Within r2SCAN with half a core hole, an O atom (neighbours Zn at 1.99 Å (which has 3 O), Zn at 2.05 Å (3 O), In at 2.16 Å (5 O), In at 2.17 Å (5 O); 2.8 Å from the defect) at an O vacancy (charge 0; the missing O was bonded to 1 In and 3 Zn; nearest metals Zn at 1.6 Å, In at 1.6 Å, Zn at 2.3 Å, Zn at 3.0 Å and Zn at 3.1 Å) in InGaZnO₄ (amorphous, low density, 4.75 g/cm³) (1 eV smearing, energy calibration from the experimental ZnO peak position) (remark: such values missed their lab check; a learned potential made the glass; includes a lasting rearrangement of the glass) is found to have an onset of the O K-edge absorption (where the cross-section reaches 0.25 Mb) of 531.68 eV, a centroid of the O K-edge absorption (over 528 to 548 eV) of 538.50 eV, a peak energy of the O K-edge absorption (1st of 3 peaks) of 533.2 eV, a peak energy of the O K-edge absorption (2nd of 3 peaks) of 536.1 eV and a peak energy of the O K-edge absorption (3rd of 3 peaks) of 539.9 eV.